Crystal & Case & Method & Remark & E$_f$ + E$_m$ (lowest formation energy, long-range migration barrier), q = +1 [eV] \\
\hline
hydrogen interstitial defect in amorphous In-Hf-Zn oxide of metal composition In:Hf:Zn = 3:1:2 & mean over samples, Fermi level at the conduction band minimum, against ½H2 & HSE & a learned potential made the glass; the activation energy is too high, to judge by measurements on In-Ga-Zn oxides & 0.43 \\
interstitial H in amorphous In-Ga oxide (In:Ga = 1:1) & 180-atom sample no. 2, Fermi level at the conduction band minimum, against ½H2 & HSE06 (relaxed in HSE06) & a learned potential made the glass; the activation energy is too high, to judge by measurements & 0.27 \\
hydrogen interstitial (H_i) in amorphous In-Zn oxide with In:Zn = 1:2 & 156-atom sample no. 6, Fermi level at the conduction band minimum, against ½H2 & HSE & a learned potential made the glass; the activation energy is too high, to judge by measurements & 0.08 \\
amorphous SnO$_2$ containing an H_i defect & 156-atom sample no. 3, Fermi level at the conduction band minimum, against ½H2 & DD-PBE0 & a learned potential made the glass; the activation energy is too high, to judge by measurements on In-Ga-Zn oxides & -0.28 \\
hydrogen interstitial (H_i) in amorphous Sn-Zn oxide with Sn:Zn = 1:2 & 154-atom sample no. 6, Fermi level at the conduction band minimum, against ½H2 & DD-PBE0 & a learned potential made the glass; the activation energy is too high, to judge by measurements on In-Ga-Zn oxides & 0.73 \\
hydrogen interstitial defect in amorphous In-Ga-Zn oxide of metal composition In:Ga:Zn = 2:3:1 & 174-atom sample no. 1, Fermi level at the conduction band minimum, against ½H2 & HSE & a learned potential made the glass; the activation energy is too high, to judge by measurements & 0.47 \\
hydrogen interstitial (H_i) in amorphous In-Sn oxide with In:Sn = 5:1 & 155-atom sample no. 3, Fermi level at the conduction band minimum, against ½H2 & HSE & a learned potential made the glass; the activation energy is too high, to judge by measurements on In-Ga-Zn oxides & -0.32 \\